{"compound": "ordered Hf3.5Zr0.5CN", "space_group": "C2", "method": "OFR2", "remark": "doubtful: it includes the strain energy of another functional's geometry", "ΔE_mix vs. I-4m2 Zr4CN and I-4m2 Hf4CN [meV per atom]": -2.825}
{"compound": "Hf2Zr2CN", "space_group": "C2", "method": "OFR2", "remark": "doubtful: it includes the strain energy of another functional's geometry", "ΔE_mix vs. I-4m2 Zr4CN and I-4m2 Hf4CN [meV per atom]": 2.736}